{"formula": "rutile-type SiO2", "case": "(100) face, 16.9 Å film", "xc": "SCAN", "remark": "doubtful: it includes the strain energy of another functional's geometry", "surface energy [J/m²]": 1.44, "measured": "SiO2 (phase not stated): mean surface energy 0.287 J/m² (surface free energy in vacuo)"}
{"formula": "alpha-NiS", "case": "(10-10) face, 11.9 Å film", "xc": "SevenNet-0 (machine-learned potential)", "surface energy [J/m²]": 0.14}
{"formula": "CaMg2Bi2", "sg": "P-3m1, trigonal", "case": "(11-20) face, 4.7 Å film", "xc": "DFT-PBE", "surface energy [J/m²]": 0.49}
{"formula": "CoB", "sg": "Pnma, orthorhombic", "case": "(001) face, 3.9 Å film", "xc": "DFT-PBEsol", "surface energy [J/m²]": 3.50}
{"formula": "Sc2O3", "sg": "R3m", "case": "(11-20) surface, 5.1 Å film", "xc": "rigid-ion Morse (force field)", "surface energy [J/m²]": 1.30}
{"formula": "CdZnNF", "sg": "P3m1, trigonal", "case": "(11-20) face, 6.8 Å film", "xc": "DFT-PBEsol", "surface energy [J/m²]": 0.65}
{"formula": "rock-salt GaN", "sg": "Fm-3m, cubic", "case": "(001) face, 10.7 Å film", "xc": "DFT-PBE", "surface energy [J/m²]": 0.83}
{"formula": "wurtzite AlAs", "sg": "P63mc", "case": "(10-10) surface, 10.4 Å film", "xc": "DFT-r2SCAN", "surface energy [J/m²]": 0.76}